Computed values

| Formula | Symmetry | System | Theory | Remark | Result |
|---|---|---|---|---|---|
| Pb2Zn3CdO6 | C2 | - | HISS+SOC | - | computed smallest direct gap 2.802 eV; hole mass (harmonic mean over directions) 0.697 m_e |
| InSe | Pnnm | - | PBEsol | doubtful: it relaxed to a cell whose proportions differ from the given one's by over 8% | volume 25.5 Å³/atom |
| In2Ga3BSb6 | Pmm2 | - | PET-MAD-S 1.6 (machine-learned potential) | - | volume 28.7 Å³/atom |
| ZrCuZn2 | F-43m | on the lattice of ZrAuZn2 | r²SCAN | - | electrons' mean free path at 300 K 4.524 nm |
| ordered Rb0.5K0.5Au2P | I-4 | - | MACE-MPA-0 (machine-learned potential) | - | formation energy -0.38 eV/atom |
| Ba2SrPbPt2O6 | Cm | +1.6% biaxial strain in the (010) plane | HSE06 | - | computed band gap 1.92 eV |
| BeZn3S4 | P-43m | - | SevenNet-0 (machine-learned potential) | - | Poisson's ratio (Hill average) 0.299; longitudinal speed of sound in a polycrystal 5.735 km/s; transverse speed of sound in a polycrystal 3.069 km/s; elastic Debye temperature 384.9 K |
| Sr2PbS4 | P2_1/m | - | r2SCAN+rVV10 | - | mean electron effective mass 0.44 m_e |
| ordered AlP0.8Sb0.2 | R3m | - | LDA | - | volume 21.5 Å³/atom |
| CuSiO3 | Pmma | - | vdW-DF-C09 | not the ground state | largest spin moment on one atom 0.000 μB |
| CrAl4 | Im-3m | - | PBEsol | - | lowest optical phonon at the zone centre (negative if imaginary) -44.14 cm⁻¹ |
| ordered Al0.8Ga0.2N | Immm | - | r2SCAN+D4 | - | lowest optical phonon at the zone centre (negative if imaginary) 176.2 cm⁻¹; mean electronic relative permittivity 5.119; long-wavelength refractive index (mean over directions) 2.263 |